DFT results

## BaAuF5 (space group P-1)
PBEsol results
elastic Debye temperature: 156.2 K

## PbSnSeTe (space group Amm2)
SOGGA11 results
remark: doubtful: the gap is so narrow that the bands may be crossed or inverted
theoretical band gap: 0.06 eV

## Co3N (space group P6322), +1.6% biaxial strain in the (10-10) plane, other dimensions held
PBEsol results
density of states within about 0.2 eV of the Fermi level: 1.222 states/eV per atom
spin polarisation near the Fermi level: -49.14 %
largest spin moment on one atom: 0.918 μB
energy relative to the unstrained cell: 8.082 meV/atom
mean in-plane stress, positive in tension: 8.292 GPa

## CaIrO3-type Fe2O3, -0.8% equibiaxial strain in (001)
r2SCAN results
density of states within about 0.2 eV of the Fermi level: 0.270 states/eV per atom
spin polarisation near the Fermi level: 62.20 %
largest spin moment on one atom: 4.108 μB
energy relative to the unstrained cell: 1.451 meV/atom
mean in-plane stress, positive in tension: -2.667 GPa
measured: unstrained Fe2O3 (α, corundum, R-3c): ordered moment = 5 μB (for Fe, approximate, neutron diffraction)

## LaCoPtSi2 (space group P4/nmm), FM state
LDA results
density of states within about 0.2 eV of the Fermi level: 0.615 states/eV per atom
spin polarisation near the Fermi level: 10.90 %
largest spin moment on one atom: 0.416 μB

## yellow HgI2 (space group Cmc2_1)
HSE06@PBE results
theoretical smallest direct gap: 3.023 eV
measured: HgI2 (P42/nmc): band gap = 2.13 eV (300 K)

## HfWO4 (space group P4/nmm), +2% equibiaxial strain in (001)
r2SCAN results
lattice constant a: 3.619 Å
lattice constant c: 9.706 Å
density: 11.14 g/cm³
mean distance to the nearest neighbour: 2.171 Å
shortest distance from O to its first shell of neighbours: 2.157 Å
longest distance from O to its first shell of neighbours: 2.559 Å

## Rb2CuCrCl6 (space group P-3m1), FM configuration
PBEsol results
magnetic moment: 0.30 μB per atom

## CrPt4 (space group I4/m)
optB88-vdW results
remark: not the ground state
magnetic moment: 0.34 μB per atom

## Ir8Li3CuGe4 (space group I4/mmm)
PET-OMAD-S (machine-learned potential) results
lowest optical phonon at the zone centre (negative if imaginary): 80.78 cm⁻¹

## Sb3AsP12 (space group R3m)
rMS-RPBEl results
density of states within about 0.4 eV of the Fermi level: 0.185 states/eV per atom

## In3GaPAs3 (space group R3m), at 4 GPa
PBEsol results
volume: 24.7 Å³ per atom